According to transition-state theory on optB88-vdW//r2SCAN+rVV10, the reaction [C6H6N]* + Ir(MeCp)(chd) → MeCp* + [C6H6N]Ir(chd) (Ir(MeCp)(chd) = (1,3-cyclohexadiene)(methylcyclopentadienyl)iridium) at a full inhibitor layer of aniline (bound by aniline → C6H6N* + ½ H2; 5.4 per nm²), less one molecule per cell, on bare Cu(111) (1.48 nm² cell, gas at 10 Pa) (remark: not checked against measurements; an inhibitor lifts off the surface, over an unknown barrier; from a constrained structure, not a true saddle; includes a rearrangement of the surface; the products lie above the transition state; the top may be a constrained point on the way into the layer; with estimated vibrations) has a common logarithm of the net per-site reaction rate in s⁻¹ at 150 °C, competition from other reactions ignored of -22.3, a common logarithm of the net per-site reaction rate in s⁻¹ at 250 °C, competition from other reactions ignored of -18.8 and a common logarithm of the net per-site reaction rate in s⁻¹ at 350 °C, competition from other reactions ignored of -15.3. At the transition-state theory on ωB97M-V//r2SCAN+rVV10 level, the reaction BuSH → SBu* + H* (by S-H scission; BuSH = butanethiol) on OH-terminated monoclinic HfO$_2$(-111) (2.3 terminal and 2.3 bridging OH nm⁻²) (1.31 nm² cell, gas at 10 Pa) (remark: r2SCAN+rVV10 missed its lab check on sticking probabilities; the product can fall back, so it assumes a further step that takes 1 s; with estimated vibrations) shows a common logarithm of the net per-site reaction rate in s⁻¹ at 150 °C, competition from other reactions ignored of -1.1, a common logarithm of the net per-site reaction rate in s⁻¹ at 250 °C, competition from other reactions ignored of -3.2, a common logarithm of the net per-site reaction rate in s⁻¹ at 350 °C, competition from other reactions ignored of -5.0 and a common logarithm of the net per-site reaction rate in s⁻¹ at 450 °C, competition from other reactions ignored of -6.3. At the transition-state theory on optB88-vdW//r2SCAN+rVV10 level, the reaction C5H7N2* + H2 → IMe + H* at a full inhibitor layer of 1,3-dimethylimidazol-2-ylidene (bound by IMe → C5H7N2* + ½ H2; 3.8 per nm²) on bare (0001) face of ruthenium (1.57 nm² cell, gas at 10 Pa) (remark: r2SCAN+rVV10 missed its lab check on layers' densities and losses; a barrierless path may exist; the loss may only thin the layer; the saddle may be that of another motion) shows a common logarithm of the net per-site reaction rate in s⁻¹ at 150 °C, competition from other reactions ignored of -8.8, a common logarithm of the net per-site reaction rate in s⁻¹ at 250 °C, competition from other reactions ignored of -5.3, a common logarithm of the net per-site reaction rate in s⁻¹ at 350 °C, competition from other reactions ignored of -3.1 and a common logarithm of the net per-site reaction rate in s⁻¹ at 450 °C, competition from other reactions ignored of -1.5. According to transition-state theory on optB88-vdW//r2SCAN+rVV10, the reaction Ru(EtCp)2 → C14H17Ru* + H* (by C-H scission, on the surface's metal atoms; Ru(EtCp)2 = bis(ethylcyclopentadienyl)ruthenium) at a full inhibitor layer of p-toluidine (bound by toluidine → C7H8N* + ½ H2; 5.6 per nm²) on bare TiN(100) (1.78 nm² cell, gas at 10 Pa) (remark: not checked against measurements; a surface atom is drawn up, over an unknown barrier; from a constrained structure, not a true saddle; its electronic state is in doubt; the final products' energy is unknown; with estimated vibrations) has a common logarithm of the net per-site reaction rate in s⁻¹ at 150 °C, competition from other reactions ignored of -77.7, a common logarithm of the net per-site reaction rate in s⁻¹ at 250 °C, competition from other reactions ignored of -63.0 and a common logarithm of the net per-site reaction rate in s⁻¹ at 350 °C, competition from other reactions ignored of -53.0. At the transition-state theory on r2SCAN+rVV10 level, the reaction Hf(OtBu)4 → C16H35HfO4* + H* (by C-H scission; Hf(OtBu)4 = tetrakis(tert-butoxo)hafnium) at a full inhibitor layer of butanethiol (bound by BuSH → C4H9S* + ½ H2; 6.1 per nm²) on bare W(110) (1.48 nm² cell, gas at 10 Pa) (remark: not checked against measurements; from a constrained structure, not a true saddle; the final products' energy is unknown; with estimated vibrations) shows a common logarithm of the net per-site reaction rate in s⁻¹ at 150 °C, competition from other reactions ignored of -73.6, a common logarithm of the net per-site reaction rate in s⁻¹ at 250 °C, competition from other reactions ignored of -61.0 and a common logarithm of the net per-site reaction rate in s⁻¹ at 350 °C, competition from other reactions ignored of -52.3. According to transition-state theory on r2SCAN+rVV10, the reaction Cl* + RuO4 → RuO4Cl* (bound by one of its O in the place of that Cl) on low-cristobalite SiO$_2$(101) carrying 4.9 surface-bound Cl per nm² (1.63 nm² cell, gas at 10 Pa) (remark: this method missed its lab check on sticking probabilities; the product can fall back, so it assumes a further step that takes 1 s) has a common logarithm of the net per-site reaction rate in s⁻¹ at 150 °C, competition from other reactions ignored of -15.8, a common logarithm of the net per-site reaction rate in s⁻¹ at 250 °C, competition from other reactions ignored of -15.1, a common logarithm of the net per-site reaction rate in s⁻¹ at 350 °C, competition from other reactions ignored of -14.6 and a common logarithm of the net per-site reaction rate in s⁻¹ at 450 °C, competition from other reactions ignored of -14.3.